Computed values

DFT-r2SCAN gives Li2GaAlGe2 (F-43m, #216) (remark: doubtful: it includes the strain energy of another functional's geometry) an enthalpy of formation of -0.33 eV per atom.